Calculated properties

Task: estimate the SevenNet-0 (machine-learned potential) result for NiGe$_2$ (space group #64) (under +2.25% shear between [100] and [010]).
Answer: total energy per atom referenced to zero strain 0.309 meV/atom and shear stress 0.291 GPa

Task: estimate the rev-vdW-DF2 result for Bi$_2$Se$_2$Te (space group #160) ((0001) biaxial strain, ε = +1%).
Answer: total energy per atom referenced to zero strain 1.201 meV/atom and mean in-plane stress σ$_∥$ (positive = tensile) 0.706 GPa

Q: What does r²SCAN give for AlInAuCuTe$_4$ (space group #82) ((110) biaxial strain, ε = +1.6%)?
A: The total energy per atom referenced to zero strain is 4.397 meV/atom and the mean in-plane stress σ$_∥$ (positive = tensile) is 1.446 GPa.

Q: What does PET-OMAD-S (machine-learned potential) give for Ni$_2$YLaGe$_4$ (space group #38) ((001) biaxial strain, ε = -0.75%)?
A: The total energy per atom referenced to zero strain is 0.834 meV/atom and the mean in-plane stress σ$_∥$ (positive = tensile) is -0.967 GPa.

Task: estimate the SevenNet-l3i5 (machine-learned potential) result for CoRuSi (space group #129) ((001) biaxial strain, ε = +1.5%).
Answer: total energy per atom referenced to zero strain 3.171 meV/atom and mean in-plane stress σ$_∥$ (positive = tensile) 2.759 GPa

Q: What does MACE-MPA-0+D3(BJ) (machine-learned potential) give for ScYN$_2$ (space group #5) ((010) biaxial strain, ε = -2%)?
A: The total energy per atom referenced to zero strain is 14.34 meV/atom and the mean in-plane stress σ$_∥$ (positive = tensile) is -9.048 GPa.

Task: estimate the rVV10 result for C$_4$H$_5$NO$_4$Se (space group #2) (+0.8% strain applied along the [010] axis) (remark: doubtful: a label or description may not fit the structure that was computed).
Answer: total energy per atom referenced to zero strain 0.018 meV/atom and uniaxial tensile stress (negative in compression) 0.056 GPa

Task: estimate the r²SCAN result for ordered Hg$_{0.8}$Zn$_{0.2}$Se$_{0.8}$Te$_{0.2}$ (space group #44) ((001) biaxial strain, ε = -1%).
Answer: total energy per atom referenced to zero strain 0.840 meV/atom and mean in-plane stress σ$_∥$ (positive = tensile) -0.448 GPa